Computed values

## monoclinic IrSnSe (iridium tin selenide) [P2$_1$/c], (001) surface plane, 8.9 Å slab
r2SCAN results
mean distance to the nearest neighbour: 2.479 Å
distance between the film's outermost nuclei: 6.992 Å
shortest distance between two atoms: 2.375 Å

## tetragonal intermetallic RuIr$_3$(110) [P4/mmm], 7.6 Å slab
r2SCAN results
mean distance to the nearest neighbour: 2.594 Å
distance between the film's outermost nuclei: 5.592 Å
shortest distance between two atoms: 2.563 Å